{"compound": "Ta2MoCo6Al3", "space_group": "P4/mmm, tetragonal", "method": "PBEsol", "E_f [eV per atom]": -0.4}
{"compound": "TiFe5", "space_group": "F-43m, cubic", "method": "HSE06", "remark": "doubtful: it includes the strain energy of another functional's geometry", "E_f [eV per atom]": -0.1}